First-principles data

Compound, Functional, Remark, Result
R-3m RbTmO2(0001) on I41/amd ScVO4(100), r2SCAN+rVV10, -, ideal work of separation 0.522 J/m2; shortest nearest-neighbour distance across the interface 2.98 Å; interface dipole potential step ΔV -3.47 eV
tetragonal AlInAs2(100) [zincblende (110)] with a hexagonal TaSi2(0001) overlayer, r2SCAN+rVV10, -, shortest nearest-neighbour distance across the interface 2.39 Å; interface dipole potential step ΔV -0.400 eV
W3Ta gate electrode on amorphous Al2O3, r2SCAN, a learned potential made the glass; this method failed a lab check: effective work function on HfO₂, "effective gate work function φ_m,eff 4.03 eV"
orthorhombic Cs2Se3(010) with a tetragonal ZrO2(001) overlayer, r2SCAN+rVV10, -, ideal work of separation 0.463 J/m2; shortest nearest-neighbour distance across the interface 3.00 Å; interface dipole potential step ΔV 2.61 eV
"cubic NaCl(110)/cubic Rb3AuO(110) interface, lattice match 2", r2SCAN+rVV10 with HSE06 band edges, -, valence band discontinuity ΔE_v (positive if higher in the film) -4.30 eV; conduction band discontinuity ΔE_c (positive if higher in the film) 1.41 eV
rhombohedral B(11-20) with a hexagonal LiPd(10-10) overlayer, r2SCAN+rVV10, -, shortest nearest-neighbour distance across the interface 2.12 Å; interface dipole potential step ΔV 0.0134 eV
β-YSF(0001) with a trigonal SrMg2N2(0001) overlayer, r2SCAN+rVV10, -, ideal work of separation 0.995 J/m2; shortest nearest-neighbour distance across the interface 1.94 Å; interface dipole potential step ΔV -2.43 eV
"cubic AlAs(100) with a B2 HoRh(111) overlayer, lattice match 3", r2SCAN+rVV10, this method failed a lab check: work of separation, ideal work of separation 2.93 J/m2
"interface of Ga0.5In0.5P with In0.5Al0.125Ga0.375As0.6875P0.3125, strained to GaAs (001)", HSE06 + SOC, -, conduction band discontinuity ΔE_c (positive if higher in the second layer) -0.277 eV; valence band discontinuity ΔE_v (positive if higher in the first layer) -0.432 eV; calculated band gap of the first layer 1.92 eV; calculated band gap of the second layer 1.21 eV
"cubic Si(111) with a scheelite CaWO4(112) overlayer, lattice match 2", r2SCAN+rVV10, -, shortest nearest-neighbour distance across the interface 1.75 Å
ML HfSe2 in contact with Sn(101), r2SCAN+rVV10 with HSE06 band edges, "this method failed a lab check: a barrier's change between two contacts, against spectra", barrier height Φ_Bn 0.220 eV; barrier height Φ_Bp 0.916 eV
β-YSF(0001) with a hexagonal Ta4AlC3(0001) overlayer, r2SCAN+rVV10, this method failed a lab check: work of separation, ideal work of separation 1.11 J/m2